DFT results

r2SCAN+rVV10 gives the reaction OH* + BuSH → SBu* + H2O (BuSH = butanethiol) on TiN(111), with a full layer of O in the places of the next N, and H on one O in three (0.93 nm² cell) a Bader charge of the reacting O atom at the transition state of -1.19 e, a Bader charge of the reacting S atom at the transition state of -0.50 e and a Bader charge of the reacting H atom at the transition state of 0.58 e.
detailed balance with unit sticking on r2SCAN+rVV10//rev-vdW-DF2 gives WOCl2 on W(110) (remark: the same calculation in rev-vdW-DF2 missed its lab check on binding energies; may be bound too weakly, as this method favours another spin; some starts fell apart, so it may be short-lived) a log10 of the desorption rate constant in s⁻¹ (200 °C) of -39.3, a log10 of the desorption rate constant in s⁻¹ (300 °C) of -29.2 and a log10 of the desorption rate constant in s⁻¹ (400 °C) of -22.2.
HSE06 ΔSCF on r2SCAN+rVV10 geometries predicts that a C atom (in CHO2; bonded to H and 2 O) of reacted HCOOH (split into CHO2 (on Hf) and H (on O)) on HfO2(-111) (monoclinic, hydroxylated, 2.3 terminal OH + 2.3 bridging OH + 2.3 H2O per nm²) (coverage 0.76 × 10¹⁴ cm⁻²) (remark: not checked against measurements; other products may be lower; less sure, as electrons probably drifted into a level that the hole pulls down) has a core-level C 1s binding-energy shift (relative to C bonded to H and 2 O in gaseous HCOOH) of -2.11 eV.
r2SCAN+rVV10 predicts that tetraisopropoxohafnium adsorbed on Cu2O(100) surface bearing 5.6 bridging OH groups per nm², representing the native oxide of copper (surface cell area 1.43 nm²) (remark: crowded by its periodic images; includes a rearrangement of the surface) has a change in the cell's dipole moment on adsorption (positive if its positive end points outward) of 0.34 e Å, a zero-point correction to the adsorption energy of 0.08 eV and a harmonic entropy of adsorption (250 °C, 1 bar) of -282 J/(mol K).
RPBE//rev-vdW-DF2 gives the reaction SiClCH3* → CH3* + SiCl* on Si-terminated IrSi(011) (axes b < a < c) an activation barrier from the adsorbed reactant of 0.95 eV.
HSE06 gives O vacancy with added F near the amorphous HfO2/amorphous In2O3 interface (z = 0.6 Å into amorphous In2O3, with z = 0 at interface 1) (remark: one site in one model; a lower structure may be missing; not checked against measurements) a binding energy (positive if bound) relative to a free F atom (Fermi level at the VBM of amorphous In2O3) of 2.55 eV, a binding energy (positive if bound) relative to a free F atom (Fermi level at mid-gap of amorphous In2O3) of 3.57 eV and a binding energy (positive if bound) relative to a free F atom (Fermi level at the CBM of amorphous In2O3) of 4.59 eV.
r²SCAN predicts that an In atom (bonded to 5 O; to 6 O without the defect; 3.10 Å from the defect) at interstitial H (charge +1; as a hydroxyl; nearest metals Ga at 2.3 Å, Ga at 2.6 Å, In at 2.8 Å, In at 3.1 Å and In at 3.1 Å) in amorphous InGaZnO4 cooled from the melt at 3 K/ps (remark: not checked against measurements; a learned potential made the glass; without the cell's charged background, about 0.2 eV higher per unit of positive charge; with the core hole its sign may differ) has an initial-state In 1s binding-energy shift (relative to its element's mean in the defect-free film) of 0.19 eV and an initial-state In 1s binding-energy shift (relative to the same atom without the defect) of 0.30 eV.
HSE06 on r2SCAN geometries predicts that cleavage through a sheet of interstitial F in the (111) plane of Si [Fd-3m] (1.95 F per nm² or 1 per 4 primitive cells of the plane, neutral cell, cut between atomic planes 2.36 Å apart) (remark: not checked against measurements; may depend on the slab's thickness; less certain, as the guest may lift the face's reconstruction) has a change in the relaxed work of separation per F atom (its segregation energy from the crystal to the new surface, negative if it embrittles) of -3.16 eV, a relative change in the relaxed work of separation (from the pure crystal's) of -32.3 % and a relaxed work of separation (both faces together) of 2.07 J/m².